With r2SCAN+rVV10 shifted to the HSE06 gap, we obtain for C11H16O5 (P-1) a refractive index n at 44° from [010] (λ = 589 nm) of 1.56, a 589 nm refractive index for polarization 39° off the c-axis of 1.61 and a principal refractive index at 589 nm (45° from a) of 1.64.
Calculations on TlCr4VS8 (Cm) with r2SCAN shifted to the HSE06 gap yield a refractive index along the b axis at 589 nm of 3.61, a principal refractive index at 589 nm (32° from a) of 3.15 and a 589 nm refractive index for polarization 47° off the c-axis of 3.35.
Calculations on C18H18Cl2O (P-1) with r2SCAN+rVV10 shifted to the HSE06 gap yield a refractive index (589 nm, nearly ⊥ bc plane) of 1.72, a refractive index n at 19° from [010] (λ = 589 nm) of 1.77 and a 589 nm refractive index for polarization 25° off the c-axis of 1.89.
Calculations on Ba2FeGe2O7 (P-421m) with r2SCAN+U shifted to the HSE06 gap yield an ordinary refractive index at 589 nm of 1.80 and a RI at 589 nm (along c) of 1.83.
With r2SCAN+rVV10 shifted to the HSE06 gap, we obtain for MnSb4S7 (C2/m) a 589 nm refractive index for polarization 27° off the c-axis of 3.89, a refractive index n at 27° from [010] (λ = 589 nm) of 4.18 and a refractive index (589 nm, nearly ⊥ bc plane) of 4.37.
Calculations on V3O2F6 (P-1) with r2SCAN+U shifted to the HSE06 gap yield a 589 nm refractive index for polarization 38° off the c-axis of 2.02, a refractive index n at 31° from [010] (λ = 589 nm) of 2.18 and a principal refractive index at 589 nm (33° from a) of 2.68.
With r2SCAN shifted to the HSE06 gap, we obtain for Ba2(HF2)(PF6)F2 (P-1) a refractive index n at 30° from [010] (λ = 589 nm) of 1.43, a principal refractive index at 589 nm (45° from a) of 1.45 and a 589 nm refractive index for polarization 30° off the c-axis of 1.47.
With r2SCAN+rVV10 shifted to the HSE06 gap, we obtain for Cs4ReO5 (I4) an ordinary refractive index at 589 nm of 2.51 and a RI at 589 nm (along c) of 1.97.
With r2SCAN+rVV10 shifted to the HSE06 gap, we obtain for C11H24BrNO2 (P-1) a 589 nm refractive index for polarization 50° off the c-axis of 1.59, a principal refractive index at 589 nm (38° from a) of 1.62 and a 589 nm refractive index for polarization 40° off the c-axis of 1.63.
With r2SCAN shifted to the HSE06 gap, we obtain for RbLuO2 (R-3m) an ordinary refractive index at 589 nm of 1.91 and a RI at 589 nm (along c) of 1.85.
Calculations on Cs2PuO2Br4 (P21/c) with r2SCAN+rVV10 shifted to the HSE06 gap yield a principal refractive index at 589 nm (12° from a) of 1.91, a refractive index along the b axis at 589 nm of 2.03 and a 589 nm refractive index for polarization 26° off the c-axis of 2.08.
Calculations on alpha-PbO2-type stannic oxide (Pbcn) with r2SCAN shifted to the HSE06 gap yield an index of refraction along a at a wavelength of 589 nm of 1.99, a refractive index along the b axis at 589 nm of 1.99 and a RI at 589 nm (along c) of 2.02. Experimentally, SnO2 (cassiterite, P42/mnm) has a refractive index of 2 (at 589 nm, in the basal plane, average over natural samples) and a refractive index of 2.0991 (single crystal, at 589 nm, along c, yellow light, artificial violet crystal).